Compound, System, Functional, Remark, Result
pristine (001) facet of m-HfO2, "O atom (bonded to Ru, and to O and Hf of the surface) of intact adsorbed RuO4, adsorbate coverage of 0.95 per nm²", HSE06 ΔSCF on r²SCAN+rVV10 geometries, "its lab check passed, but had no case like this; the surface is metastable, as it has a lower form; a bond of the surface opens; less sure, as electrons probably drifted into a level that the hole pulls down", "O 1s binding energy (referenced to the vacuum level of the adsorbate-free surface, calibrated to one measured line) 539.18 eV; O 1s CLS relative to the substrate component 3.14 eV"
α-quartz SiO2(0001) with 9.7 geminal silanols per nm², "O atom (in a molecule with no bond to the surface; bonded to H and C; donating an H bond to O) of intact adsorbed acetic acid, coverage 0.70 per nm²", r²SCAN ΔSCF on r²SCAN+rVV10 geometries, "its lab check passed, but had no case like this", "O 1s binding energy (referenced to the vacuum level of the adsorbate-free surface, calibrated to one measured line) 539.86 eV; O 1s CLS relative to the substrate component 1.86 eV; O 1s initial-state shift vs. the substrate line 1.35 eV; relaxation contribution to the O 1s chemical shift with respect to the substrate peak 0.51 eV"
"α-Al2O3(0001) after hydroxylation, with 5.1 OH/nm² in terminal and 5.1 OH/nm² in bridging positions", "O atom (bonded to C, and to Al of the surface) of intact adsorbed acetic acid, adsorbate coverage of 0.73 per nm²", HSE06 ΔSCF on r²SCAN+rVV10 geometries, a bond of the surface opens, "O 1s binding energy (referenced to the vacuum level of the adsorbate-free surface, calibrated to one measured line) 539.38 eV; O 1s CLS relative to the substrate component 2.89 eV"
"hydroxylated wurtzite ZnO(10-10) slab with surface densities of 3.0 terminal OH, 3.0 bridging OH and 3.0 H2O per nm²", "surface O atom (bonded to 3 Zn, and to Zr of the adsorbate; 1.4 Å below the adsorbate-free surface's top heavy atom) beside the adsorbed product of the step O-H* + ZrCl4 → O-ZrCl3* + HCl, adsorbate coverage of 0.75 per nm²", PBEsol ΔSCF on r²SCAN+rVV10 geometries, "its lab check passed, but had no case like this; the product may have lower forms", "O 1s binding energy (referenced to the vacuum level of the adsorbate-free surface, calibrated to one measured line) 535.32 eV; O 1s CLS relative to the substrate component 0.28 eV"
clean anatase TiO2(101) surface, "O atom (bonded to C and Si, and to Ti of the surface) of intact adsorbed SiMe3(OMe), adsorbate coverage of 0.86 per nm²", r²SCAN ΔSCF on r²SCAN+rVV10 geometries, "its lab check passed, but had no case like this", "O 1s binding energy (referenced to the vacuum level of the adsorbate-free surface, calibrated to one measured line) 538.13 eV; O 1s CLS relative to the substrate component 2.55 eV; O 1s initial-state shift vs. the substrate line 0.92 eV; relaxation contribution to the O 1s chemical shift with respect to the substrate peak 1.63 eV"